Calculated properties

Ca4RhAg3 (space group R-3m), (10-10) surface, 5.8 Å film by HSEsol → theoretical band-gap energy 0.00 eV
Pt4Ag5 (space group I4/mmm) by TM → theoretical band-gap energy 0.00 eV
tetragonal RbCaF3 (101) (space group P4/mbm), 14.5 Å slab by HSE06 → theoretical band-gap energy 7.38 eV [measured: bulk RbCaF3 (perovskite, Pm-3m): band gap = 10.8 eV (impurity luminescence excitation spectrum)]
ScI3 (space group R-3), sheet, 2 layers by HSE06+D3 → theoretical band-gap energy 3.26 eV